DFT results

missing O atom near the interface of amorphous ZrO₂ with amorphous Al₂O₃, a-Al₂O₃ side, 0.0 Å from interface 1, local coordination 2 Al + 1 Zr | HISS (remark: one site in one model; not converged with the cell's size; an unsure charge correction; a lower structure may be missing; the same calculation in HSE06 missed its lab check) | thermodynamic charge-state transition energy (+2/+1) measured from the valence band top of amorphous ZrO₂: 5.19 eV